When Ta$_{7}$Ni (space group Pm$\bar{3}$) is calculated with PBEsol, the bulk modulus is 209 GPa.
When Hf$_{2}$NbGa$_{2}$ (space group P4/mbm) is calculated with HSE06, the V/N is 18.4 A^3/atom.
We ran PBEsol+D3(BJ) on CS2 (space group Pna21) (at 1.5 GPa) (remark: doubtful: it includes the strain energy of another functional's geometry) and found that its H − H(Pnma) is 5.95 meV atom⁻¹.
We ran GAM on TaRuSi (space group Pnma) and found that its computed band gap is 0.00 eV. Experiment gives TaRuSi (oI36, Ima2) a band gap of 0 eV (a metal, no gap).
We ran HISS on Ni$_{2}$Cu$_{3}$ (space group Immm) (biaxially strained by -1% in the (100) plane) (remark: doubtful: the cells may be in different spin or electronic states, so their differences needn't come from the stated change) and found that its mean density of states in a window of roughly ±0.2 eV centred on E$_{F}$ is 0.254 states/eV per atom, its DOS spin polarization near E$_{F}$ is -19.98 %, its maximum local spin moment is 0.960 μ_B and its E(ε) − E(0) is 41.45 meV atom⁻¹.
When Nb$_{3}$Ru$_{5}$Ir$_{4}$ (space group Pmmm) (using the Nb$_{3}$Ru$_{5}$Co$_{4}$ cell parameters) is calculated with LDA, the mean density of states in a window of roughly ±0.4 eV centred on E$_{F}$ is 0.728 states/eV per atom.
When RuAl3Co2 (space group P3m1) is calculated with PBEsol+DMFT, the largest lasting magnetic moment of any d shell in the paramagnetic regime is 1.052 μ_B, the max. instantaneous d moment is 1.716 μ_B and the m*/m$_{band}$ is 2.190.
When L10 VPt is calculated with r2SCAN, the computed band gap is 0.00 eV.